First-principles data

RhZn2Al6 (space group No. 189) by mBEEF (remark: doubtful: it includes the strain energy of another functional's geometry) → formation enthalpy -0.30 eV per atom
Na2Li2SrP2 (space group No. 166), (11-20) facet, 8.8 Å film by SevenNet-l3i5 (machine-learned potential) → γ_surf 0.56 J/m^2